Within PBE0-D3(BJ)/SMD//B3LYP-D4, the aqueous cleavage of the Al-O bond of Al(OH)2(H2O)-OSi(OH)3 (a cluster model of a silicate of Al) by H2O2 (keeping its O-O bond) (3 further explicit waters, etchant at 1 mol/L, a path on which the metal first binds the new group) (remark: this method missed its lab check; the change with temperature is unreliable; the metal has fewer neighbors than in many solids, so may react far more easily than its film; the metal may hold too few waters; ωB97M-V's barriers on metals are below measured ones; forms with a further bridge, which can be much lower, were left out) is found to have a log10 of the Eyring rate per bond in s⁻¹ (80 °C, 1 mol/L of etchant) of 4.5.